According to r²SCAN+rVV10, Tl2GeBr4 (C2/m) has a valence-band hole effective mass at an angle of 16° to the reciprocal axis c* of 0.36 m0, a hole effective mass along the b axis of 0.51 m0 and a hole band mass in a direction inclined at 16° to [100] of 0.86 m0.